First-principles data

Formula  Space group  Functional  Average net Bader charge per Mn atom [e]  Average net Bader charge per Pa atom [e]  Average net Bader charge per Ti atom [e]  Average net Bader charge per O atom [e]
monoclinic manganese protactinium titanium oxide MnPaTiO₆  #15  r2SCAN+U  1.87  2.95  2.34  -1.19